First-principles data

Crystal & Space group & measured & Method & Magnetic moment per atom [μB per atom] \\
\hline
Li3RhSi & Cmcm & - & r2SCAN+rVV10 & 0.00 \\
beta-Ni3Sb & Fm-3m & - & r2SCAN+rVV10 & 0.00 \\
Cd$_{3}$MgNaP$_{3}$ & P2$_{1}$/m & - & PBEsol & 0.00 \\
RhMnY$_{2}$O$_{6}$ & P2$_{1}$/c & - & PBE & 0.00 \\
Fe2MoO4 & Imma & Fe2MoO4 (inverse spinel, Fd-3m): saturation moment per atom 0.0257 μB (0 K) & r2SCAN+U & 0.00 \\
Ca12Pt7 & Im-3 & - & r2SCAN & 0.08 \\
MgBe5N4 & P21/m & - & PBE & 0.00 \\
AgBaLi$_{3}$S$_{3}$ & Pmm2 & - & HSE06 & 0.00 \\
Ba13Ir2Zn4 & Immm & - & r2SCAN & 0.15 \\
RhLuO$_{3}$ perovskite & - & - & r2SCAN+rVV10 & 0.00 \\
CaF$_{2}$·5H$_{2}$O & P1 & - & r2SCAN+D3 & 0.00 \\
FeMgNaF$_{6}$ & Pm & - & r2SCAN+U & 0.00 \\